Computed values

* InSc₂AlO₆ (space group Cm): DFT (LDA) (remark: doubtful: it includes the strain energy of another functional's geometry) formation energy referenced to the Cm phases of InSc₃O₆ and InAl₃O₆ 28.44 meV atom⁻¹